Relaxed structures from a DFT study of O on C's site near the interface of SiO2 on the polar faces of 4H-SiC

They can include metastable forms and reference structures, such as a clean host or a free molecule. Learned potentials proposed many of the starting structures, and made any amorphous part.

A periodic cell (C181H16O127Si240, charge +1, net moment 1 μB), relaxed in HSE06:
564
Lattice="10.6704 11.089 0 -11.524 11.089 0 -0.8096 0.6209 25.9901" pbc="T T T"
C 4.054 4.633 0.511
C 3.629 15.726 0.513
C -7.933 7.629 0.636
C 3.164 7.626 0.638
C 0.967 5.303 0.735
C -4.945 6.867 0.713
C 6.151 6.864 0.714
C -2.825 9.034 0.717
C 8.27 9.033 0.715
C -3.564 12.139 0.747
C 7.535 12.137 0.745
C -6.591 12.722 0.662
C 4.506 12.726 0.661
C 0.539 16.392 0.735
C 1.885 2.383 0.777
C -1.084 3.054 0.805
C -1.913 6.072 0.815
C 0.182 8.294 0.818
C -5.794 9.82 0.794
C 5.302 9.819 0.796
C -8.782 10.564 0.774
C 2.316 10.565 0.775
C -0.675 11.206 0.784
C 10.421 11.205 0.781
C 1.457 13.473 0.775
C -1.514 14.144 0.805
C -4.495 14.982 0.793
C 6.604 14.982 0.789
C -2.343 17.159 0.82
C -0.247 19.382 0.818
Si 2.749 5.853 1.18
Si -7.898 13.987 1.244
Si 3.198 13.991 1.242
Si 2.322 16.945 1.178
Si -6.224 8.09 1.34
Si 4.872 8.088 1.342
Si -4.065 10.33 1.282
Si 7.031 10.329 1.282
Si -5.793 16.22 1.302
Si 5.307 16.222 1.299
Si 0.606 3.582 1.398
Si -2.361 4.324 1.398
Si -0.227 6.588 1.446
Si -3.246 7.325 1.357
Si 1.894 8.822 1.355
Si -1.117 9.504 1.39
Si -7.065 11.045 1.374
Si 4.032 11.047 1.373
Si -10.067 11.753 1.394
Si 1.03 11.754 1.394
Si -4.93 13.267 1.365
Si 6.169 13.268 1.36
Si 0.176 14.672 1.397
Si -2.791 15.412 1.404
Si -0.656 17.677 1.448
Si -3.675 18.412 1.359
Si 1.465 19.911 1.354
Si -1.546 20.592 1.388
Si -1.894 12.458 1.512
Si 9.205 12.456 1.51
C 2.751 5.846 3.134
C 2.322 16.937 3.13
C -3.221 7.324 3.24
C -6.221 8.077 3.223
C 4.876 8.076 3.227
C 1.906 8.809 3.243
C -4.063 10.317 3.201
C 7.033 10.316 3.201
C 6.168 13.245 3.245
C -7.903 13.99 3.172
C 3.193 13.992 3.17
C -5.799 16.204 3.205
C 5.3 16.206 3.2
C -3.651 18.412 3.243
C 1.477 19.899 3.241
C 0.62 3.613 3.275
C -2.361 4.363 3.269
C -0.22 6.577 3.299
C -1.097 9.526 3.271
C -7.063 11.04 3.252
C 4.034 11.04 3.252
C -10.056 11.76 3.272
C 1.042 11.761 3.273
C -1.922 12.481 3.346
C 9.175 12.48 3.344
C -4.931 13.244 3.25
C 0.19 14.702 3.274
C -2.791 15.45 3.275
C -0.65 17.665 3.3
C -1.527 20.614 3.27
Si 2.342 4.129 3.828
Si 4.447 6.345 3.83
Si -4.506 8.577 3.838
Si 6.59 8.575 3.841
Si 4.883 14.483 3.842
Si 1.913 15.221 3.822
Si 4.02 17.436 3.823
Si 0.211 1.899 3.927
Si -0.651 4.849 3.896
Si -3.66 5.6 3.854
Si 1.499 7.076 3.857
Si -1.515 7.809 3.893
Si -7.492 9.311 3.87
Si 3.607 9.311 3.871
Si 0.619 10.03 3.887
Si -2.372 10.754 3.906
Si 8.724 10.754 3.905
Si -5.354 11.522 3.868
Si 5.744 11.523 3.865
Si -8.339 12.272 3.863
Si 2.758 12.273 3.86
Si -0.216 12.988 3.929
Si -3.227 13.726 3.898
Si 7.873 13.728 3.89
Si -6.215 14.48 3.851
Si -1.081 15.937 3.898
Si -4.089 16.687 3.861
Si 1.069 18.166 3.855
Si -1.945 18.897 3.894
Si 0.19 21.119 3.886
C 2.347 4.131 5.74
C -3.653 5.603 5.746
C 4.455 6.349 5.737
C -4.507 8.572 5.737
C 6.589 8.571 5.744
C 4.888 14.478 5.741
C 1.916 15.224 5.732
C 4.026 17.44 5.727
C 0.203 1.902 5.8
C -0.65 4.856 5.774
C 1.498 7.08 5.755
C -1.51 7.813 5.775
C -7.491 9.31 5.764
C 3.61 9.31 5.768
C 0.625 10.034 5.783
C -2.371 10.759 5.786
C 8.722 10.759 5.787
C -5.353 11.511 5.76
C 5.745 11.513 5.758
C -8.339 12.267 5.765
C 2.76 12.269 5.764
C -0.223 12.99 5.804
C -3.226 13.725 5.779
C 7.875 13.729 5.769
C -6.21 14.475 5.752
C -1.082 15.943 5.777
C -4.083 16.69 5.754
C 1.065 18.169 5.75
C -1.942 18.901 5.777
C 0.193 21.123 5.78
Si 0.644 3.634 6.38
Si -2.365 4.369 6.367
Si 2.766 5.848 6.387
Si -0.212 6.585 6.371
Si -3.231 7.335 6.359
Si -6.212 8.074 6.368
Si 4.886 8.072 6.376
Si -9.19 8.804 6.39
Si 1.912 8.803 6.394
Si -1.084 9.536 6.401
Si -4.081 10.283 6.397
Si 7.014 10.282 6.397
Si -7.059 11.031 6.392
Si 4.04 11.033 6.387
Si -10.041 11.762 6.404
Si 1.059 11.762 6.405
Si -1.943 12.489 6.388
Si 9.154 12.49 6.383
Si -4.937 13.231 6.381
Si 6.165 13.237 6.364
Si -7.909 13.986 6.39
Si 3.186 13.994 6.374
Si 0.215 14.725 6.379
Si -2.796 15.455 6.377
Si -5.794 16.205 6.367
Si 5.304 16.21 6.352
Si 2.336 16.942 6.378
Si -0.643 17.673 6.372
Si -3.661 18.42 6.367
Si -1.514 20.625 6.401
C -2.358 4.368 8.245
C -5.367 5.125 8.236
C -0.203 6.591 8.249
C -3.23 7.342 8.235
C 6.166 13.231 8.245
C -0.639 17.678 8.249
C -3.664 18.427 8.246
C 0.65 3.633 8.258
C 2.764 5.847 8.287
C -6.208 8.074 8.264
C 4.888 8.072 8.28
C -9.19 8.805 8.281
C 1.917 8.805 8.292
C -1.077 9.541 8.287
C -4.078 10.287 8.289
C 7.012 10.286 8.296
C -7.059 11.027 8.289
C 4.041 11.036 8.293
C -10.043 11.764 8.294
C 1.062 11.764 8.301
C -1.941 12.486 8.26
C 9.153 12.486 8.255
C -4.938 13.22 8.265
C -7.906 13.978 8.289
C 3.187 13.994 8.271
C 0.221 14.726 8.258
C -2.791 15.452 8.256
C -5.795 16.208 8.253
C 2.333 16.943 8.277
C -1.514 20.63 8.287
Si -1.052 3.112 8.842
Si -1.927 6.126 8.817
Si -1.48 14.201 8.849
Si -4.529 14.951 8.84
Si 6.574 14.965 8.819
Si -2.36 17.209 8.828
Si 1.057 5.35 8.91
Si -4.928 6.844 8.88
Si -7.906 7.577 8.912
Si 3.193 7.566 8.926
Si 0.207 8.308 8.906
Si -2.794 9.054 8.901
Si -5.784 9.792 8.921
Si 5.309 9.79 8.923
Si -8.762 10.529 8.915
Si 2.341 10.528 8.915
Si -11.758 11.272 8.906
Si -0.659 11.272 8.906
Si -3.643 12.013 8.917
Si 7.452 12.017 8.906
Si -6.636 12.744 8.941
Si 4.467 12.775 8.896
Si -9.61 13.494 8.924
Si 1.488 13.502 8.914
Si -7.486 15.699 8.922
Si 3.611 15.716 8.903
Si 0.628 16.445 8.908
Si -5.36 17.925 8.9
Si -0.228 19.396 8.901
Si -3.226 20.139 8.905
C -1.042 3.096 10.702
C -1.925 6.133 10.664
C -1.463 14.186 10.71
C -4.536 14.939 10.691
C 6.567 14.961 10.669
C -2.363 17.215 10.677
C 1.055 5.34 10.818
C -4.924 6.844 10.776
C -7.901 7.58 10.818
C 3.197 7.559 10.836
C 0.214 8.304 10.8
C -2.789 9.052 10.794
C -5.779 9.791 10.825
C -8.765 10.529 10.803
C 2.355 10.532 10.835
C -11.765 11.277 10.798
C -0.654 11.278 10.798
C -3.631 12.015 10.829
C 7.452 12.021 10.819
C 4.471 12.796 10.812
C -9.612 13.498 10.829
C 1.492 13.509 10.822
C -7.481 15.694 10.829
C 3.617 15.723 10.811
C 0.628 16.44 10.818
C -5.365 17.928 10.803
C -0.235 19.39 10.792
C -3.235 20.139 10.802
C 5.297 9.799 10.863
C -6.635 12.739 10.87
Si -2.352 4.368 11.078
Si -2.788 15.446 11.094
Si -1.505 1.431 11.446
Si -5.318 5.113 11.375
Si -0.249 6.563 11.391
Si -3.207 7.308 11.378
Si -9.2 8.807 11.416
Si 1.919 8.782 11.45
Si -1.072 9.546 11.393
Si -4.067 10.284 11.439
Si 7.023 10.29 11.431
Si 4.049 11.085 11.353
Si -10.049 11.765 11.406
Si 1.053 11.775 11.388
Si 6.199 13.288 11.416
Si -5.751 16.178 11.399
Si 2.339 16.951 11.446
Si -0.685 17.656 11.396
Si -3.645 18.389 11.394
Si -1.513 20.636 11.393
Si 0.606 3.618 11.451
Si 2.764 5.827 11.461
Si -6.191 8.071 11.459
Si 4.883 8.051 11.502
Si -7.069 11 11.481
Si -1.923 12.519 11.456
Si -4.909 13.251 11.454
Si -7.917 13.983 11.501
Si 3.179 14.027 11.469
Si 0.181 14.72 11.45
C -2.353 4.345 12.8
C -2.778 15.422 12.818
O 4.13 11.409 13.157
C 1.107 11.743 13.242
C -5.272 5.101 13.254
C -0.293 6.515 13.286
C -3.188 7.274 13.271
C 1.876 8.736 13.328
C -9.224 8.801 13.29
C -1.061 9.558 13.26
C -4.061 10.277 13.326
C 6.963 10.287 13.325
C -10.051 11.76 13.262
C -5.698 16.14 13.282
C -0.714 17.621 13.297
C -3.632 18.357 13.288
C -1.528 20.648 13.262
C -1.524 1.449 13.425
C 0.558 3.61 13.4
C 2.776 5.818 13.364
C -6.172 8.063 13.399
C -7.071 10.975 13.404
C -1.905 12.534 13.441
C -4.883 13.247 13.385
C 6.21 13.308 13.356
C 3.168 14.045 13.445
C 0.151 14.713 13.403
C 2.36 16.963 13.351
C 4.904 7.994 13.451
C -7.935 13.988 13.459
Si -0.901 4.786 13.833
Si -3.449 5.447 13.778
Si -1.493 7.81 13.835
Si -1.325 15.879 13.845
Si -3.883 16.513 13.799
Si -1.936 18.901 13.845
Si -2.724 2.898 13.861
Si 4.544 6.228 13.947
Si -6.539 6.313 13.915
Si 1.4 7.006 13.913
Si -10.489 10.045 13.883
Si 0.641 10.016 13.88
Si -2.351 10.767 13.933
Si 8.712 10.777 13.928
Si 5.786 11.601 13.92
Si 2.742 12.305 13.907
Si -3.151 13.962 13.879
Si 0.992 18.17 13.892
Si 0.221 1.862 13.992
Si 2.244 4.153 14.039
Si -4.424 8.527 13.954
Si 6.639 8.506 13.977
Si -7.541 9.216 14.031
Si -5.343 11.504 13.972
Si -8.363 12.221 13.963
Si -0.16 12.957 13.994
Si -6.164 14.469 13.965
Si 4.935 14.541 13.951
Si 1.817 15.313 14.035
Si 3.487 8.96 14.279
C -2.375 4.41 15.12
C -2.792 15.489 15.136
H 0.834 18.234 15.339
H 1.238 7.019 15.364
O -6.304 6.163 15.54
O -1.543 7.933 15.463
O -10.443 10.205 15.526
O 0.705 10.187 15.517
O 5.45 11.558 15.486
O 2.629 12.008 15.503
O -1.992 19.035 15.474
O 4.726 6.065 15.579
O -4.092 8.551 15.582
O 6.979 8.552 15.596
O -7.771 8.932 15.645
O -2.341 10.497 15.561
O 8.698 10.509 15.552
O -5.446 11.496 15.588
O -8.581 12.102 15.591
O 0.119 12.736 15.644
O -6 14.658 15.595
O 5.09 14.727 15.58
O 1.561 15.576 15.649
O 0.418 1.643 15.65
O 1.974 4.393 15.656
O 3.174 8.518 15.811
Si -2.597 8.985 16.122
Si -3.047 20.085 16.127
H -2.393 4.444 16.204
Si -10.004 11.62 16.222
Si 1.187 11.585 16.194
H -2.807 15.528 16.221
Si -6.383 15.909 16.543
Si 4.752 16.01 16.515
H -0.736 1.736 17.079
Si 2.339 4.924 17.147
Si -8.016 8.238 17.106
Si 5.673 11.77 17.088
H -1.082 12.879 17.101
Si 1.964 16.225 17.09
O 2.01 17.836 17.077
Si -5.29 11.802 17.154
O 2.296 6.525 17.313
Si 2.936 8.003 17.323
O 6.96 12.721 17.28
O -4.048 12.817 17.323
O -7.68 15.5 17.417
O 3.443 15.653 17.386
O -4.838 5.281 17.65
O -2.333 8.908 17.685
O 5.867 10.285 17.71
O -6.618 12.53 17.743
O 4.388 12.52 17.727
O -5.313 16.308 17.676
O -2.786 20.032 17.691
O -6.557 8.16 17.778
O 1.338 11.419 17.784
O -9.881 11.478 17.822
O -1.145 1.48 17.914
O -5.032 10.373 17.884
O -1.476 12.639 17.945
O 4.393 8.033 18.005
O -9.009 9.09 18.055
O 1.929 8.94 18.165
O 1.443 4.28 18.321
Si 8.107 13.167 18.342
O 1.069 15.68 18.318
O -2.467 3.706 18.435
Si -2.9 13.224 18.384
O -2.823 14.849 18.506
Si -5.514 9.023 18.645
Si 5.506 9.002 18.648
O -2.155 6.42 18.672
O -2.6 17.55 18.702
Si -2.694 7.934 18.92
Si -9.615 10.303 18.941
Si -3.154 19.059 18.925
O -4.304 8.027 19.032
Si 1.458 10.27 18.958
O -4.767 19.139 18.995
Si 4.091 13.29 19.13
Si -5.217 5.008 19.245
Si -6.94 13.231 19.172
O 2.538 13.696 19.267
Si -5.675 16.072 19.279
Si -2.407 4.997 19.424
O -8.504 13.559 19.378
O 5.048 14.542 19.364
O -6.041 14.516 19.463
Si -2.849 16.143 19.484
Si 1.439 14.806 19.648
Si 1.865 3.532 19.706
O 0.031 10.107 19.674
H 4.412 16.988 19.745
O -0.355 21.086 19.655
O -3.326 12.522 19.776
O 7.692 12.497 19.754
H -6.735 16.952 19.758
O -6.238 9.463 20.006
O 4.939 9.59 20.023
O -3.862 5.168 20.115
O 2.527 10.59 20.147
O -4.322 16.299 20.134
O -2.011 8.538 20.238
O -8.569 10.626 20.157
O 0.087 14.098 20.18
O 0.535 2.817 20.285
O -6.48 12.15 20.265
O 4.497 12.249 20.282
O -2.495 19.668 20.25
O -1.27 4.747 20.533
Si -7.019 10.694 20.675
Si 4.059 10.756 20.681
O -1.764 15.919 20.651
Si -1.022 9.669 20.82
Si -1.446 20.761 20.804
O 2.379 4.576 20.866
O 1.995 15.747 20.871
Si -0.537 3.516 21.293
O -1.905 10.919 21.339
O 9.227 10.961 21.283
Si -2.86 12.228 21.288
Si 8.201 12.215 21.259
Si -0.953 14.672 21.295
O -1.638 2.437 21.735
O -1.972 13.514 21.738
O 1.053 6.655 21.758
O 0.618 17.781 21.766
O -0.219 8.988 22.052
O -0.685 20.093 22.067
Si 1.622 5.191 22.169
O -6.571 10.631 22.23
O 4.477 10.683 22.241
O -4.191 12.025 22.205
O 6.886 11.98 22.187
Si 1.218 16.33 22.177
O 0.36 4.188 22.484
O -0.021 15.297 22.484
Si 0.208 7.61 22.755
Si -0.237 18.722 22.767
Si -5.481 11.51 23.066
Si 5.601 11.515 23.077
O -1.118 6.781 23.219
O -1.554 17.878 23.228
O 2.515 5.431 23.5
O 2.1 16.579 23.51
O -6.326 12.632 23.832
O 4.798 12.661 23.851
O 1.164 7.899 24.035
O 0.719 19.017 24.045
O -2.273 4.467 24.135
O -2.699 15.554 24.131
O 3.692 14.792 24.244
O -1.335 2.04 24.341
O -6.03 6.001 24.325
O -7.166 8.194 24.288
O 3.935 8.204 24.289
O -4.424 8.251 24.306
O 6.15 10.645 24.308
O -4.925 10.658 24.309
O -1.779 13.124 24.344
O -7.367 14.786 24.255
O -6.471 17.094 24.316
O -4.85 19.335 24.306
O -8.72 10.128 24.353
O 2.362 10.116 24.351
O -2.383 10.377 24.366
O -11.103 11.25 24.355
O -0.005 11.263 24.355
O -8.908 12.687 24.393
O 2.201 12.674 24.386
O -2.824 21.478 24.359
Si -1.505 5.878 24.494
Si -1.936 16.967 24.497
Si -7.852 16.252 24.61
Si 3.247 16.266 24.615
Si -5.785 7.521 24.836
Si 5.31 7.52 24.836
Si -8.662 8.572 24.777
Si 2.436 8.565 24.777
Si -7.444 13.288 24.766
Si 3.652 13.297 24.767
Si -3.781 9.676 24.854
Si 7.308 9.676 24.852
Si -9.604 11.332 24.922
Si 1.494 11.329 24.923
Si -1.47 11.635 24.912
Si 9.627 11.635 24.908
Si -2.3 3.125 25.072
Si -2.736 14.215 25.073
O -0.099 5.666 25.315
O -0.528 16.756 25.315
O -2.534 6.776 25.374
O -4.089 13.242 25.363
O 7.025 13.23 25.36
O -2.97 17.856 25.38
H 0.993 3.013 25.673
H -0.648 8.87 25.714
H -6.633 10.454 25.692
H 4.462 10.451 25.694
H 0.564 14.101 25.671
H -5.276 15.588 25.689
H 5.825 15.59 25.684
H -1.076 19.958 25.714
